Simulation summary

- In$_{5}$TlS$_{6}$ in P2$_{1}$/m, no. 11: HSE06 with spin-orbit coupling where it matters, at 300 K density of states effective mass of holes calculated with the HSE06 hybrid functional 0.70 m_e
- ordered Cd$_{0.125}$Zn$_{0.875}$Se in F-43m, no. 216: HSE06 with spin-orbit coupling where it matters, at 300 K density of states effective mass of holes calculated with the HSE06 hybrid functional 1.09 m_e